We ran r2SCAN meta-GGA on Pb2IrO6 (No. 60) and found that its density is 9.84 g/cm³, its energy above competing phases is 92 meV/atom, its cohesive energy is 4.22 eV/atom and its states at Fermi level is 0.16 per eV per atom.
We ran r2SCAN meta-GGA on Fe4Ni3 (I4/mmm) and found that its density is 8.41 g/cm³, its energy above competing phases is 11 meV/atom, its cohesive energy is 4.74 eV/atom and its states at Fermi level is 0.63 per eV per atom.
When cubic strontium fluoride (No. 225) is calculated with r2SCAN meta-GGA, the density is 4.30 g/cm³, the energy above competing phases is -872 meV/atom and the cohesive energy is 5.42 eV/atom. Experimentally, it has a density of 4.24 g/cm³ (theoretical full density) and a cohesive energy of 367.1 kcal/mol.
We ran r2SCAN meta-GGA on Mn5Si2 (No. 92) and found that its density is 6.14 g/cm³, its energy above competing phases is 74 meV/atom, its cohesive energy is 3.88 eV/atom and its states at Fermi level is 0.62 per eV per atom. Measurements on it find a density of 6.353 g/cm³ (low-temperature, Mn5Si2 type).
We ran r²SCAN+rVV10 on YAgTe2 (No. 8) and found that its density is 6.12 g/cm³ and its cohesive energy is 4.14 eV/atom. In experiments on YAgTe2 (trigonal, CuScS2 type, P3m1), the density is 6.6 g/cm³ (X-ray).
We ran BEEF-vdW on Sr2Pt7Ga12 (P-6) and found that its density is 10.15 g/cm³, its energy above competing phases is 17 meV/atom and its states at Fermi level is 0.32 per eV per atom.
We ran r2SCAN meta-GGA on ScAgSn2 (No. 123) and found that its density is 7.50 g/cm³, its energy above competing phases is 48 meV/atom, its cohesive energy is 3.65 eV/atom and its states at Fermi level is 0.44 per eV per atom.
When Ho3Pd8Sb4 (Fm-3m) is calculated with r2SCAN meta-GGA, the density is 10.69 g/cm³, the energy above competing phases is 33 meV/atom and the states at Fermi level is 0.57 per eV per atom.